Calculated properties

hydroxylated α-cristobalite SiO$_2$(101) (single silanols, 4.9 OH/nm²), band of the skeletal bend at CH bonded to two C and Zr (mixed with the bend of CH bonded to two C and Zr; skeletal bend at Zr bonded to five C, two N and O; the higher in wavenumber of 2 such; 2 modes per cell) at the reacting site after the step O-SiMe3* + ZrCp(NMe2)3 → O-Zr(C5H5)(NMe2)2* + SiMe3(NMe2) (earlier: SiMe3(NMe2) binds at O-H and loses NMe2 as HNMe2), 1.6 nm² cell
functional: rev-vdW-DF2
remark: such values missed their lab check in r2SCAN+rVV10; the product may have lower forms
harmonic wavenumber (intensity-weighted mean): 834 cm-1